Calculated properties

- hydroxylated α-cristobalite SiO<sub>2</sub>(101) (single silanols, 4.9 OH/nm²), reaction O-H* + ZnMe2 → O-ZnMe* + CH4 (first ligand exchange), 1.63 nm² cell: HSE06-D3(BJ)//r2SCAN+rVV10 with a ωB97M-V cluster correction (remark: r2SCAN+rVV10 missed its lab check on barriers) energy barrier relative to the adsorbed reactants 0.74 eV, relative energy of the TS (separated reactants = 0) 0.18 eV, activation barrier for the reverse reaction, starting from the adsorbed products 1.66 eV, effective activation barrier E<sub>eff</sub> (maximum height of any state above any preceding state, desorption included) 0.74 eV